Calculated properties

According to a mean-field microkinetic model on RPBE//rev-vdW-DF2 (worse than guessing on published processes), Mo5Si3-on-Mo5Si3(110) thermal ALD (Si-terminated starting surface, MoO2Br2 pulse, then SiHCl3 pulse, then H2 pulse) (doses: 10 Pa for 2 s then 100 Pa for 10 s then 100 Pa for 10 s, with 5 s purges) (remark: this model missed its lab check; some by-products' volatility is assumed; saturation is unsure, as dense layers rebuild the surface; no growth of Mo5Si3, with solid SiO2 favoured; that may be false, as this functional puts deposition too far uphill) has a net Mo gain per ALD cycle at a substrate temperature of 400 °C of 0.0094 atoms/nm² and a net Si gain per ALD cycle at a substrate temperature of 400 °C of 0.00 atoms/nm².

At the level of a mean-field microkinetic model on RPBE//rev-vdW-DF2 (worse than guessing on published processes), thermal ALD MoSi2 from MoBr4 + SiH4 (in that order) on Mo/Si-terminated tetragonal MoSi2(110) (doses: 10 Pa for 2 s then 100 Pa for 10 s, with 5 s purges) (remark: this model missed its lab check; growth from the precursor alone may be false; no growth of MoSi2; that may be false, as this functional puts deposition too far uphill) shows a net Mo gain per ALD cycle at a substrate temperature of 100 °C of 0.00 atoms/nm² and a net Si gain per ALD cycle at a substrate temperature of 100 °C of 0.00 atoms/nm².